First-principles data

- substrate-free Hf0.5Zr0.5O2 film 8 cation layers thick, cut parallel to the (100) plane of the tetragonal P42/nmc crystal, top and bottom each with 1 replacement(s) of one O by 2 F per 37 Å² cell, alternating atomic layers of Hf and Zr, (hkl) in the 3.6 × 3.6 × 5.2 Å setting: r2SCAN+rVV10 (remark: not checked against measurements; the bare film is only metastable; it may have no barrier to the lower form; only metastable) energy change from the bare film (per O replaced by 2 F, taking up HF and giving off H2O, negative if favorable) -3.239 eV, change in ionisation energy from the bare film (from the bulk band edge, mean of both faces) 1.14 eV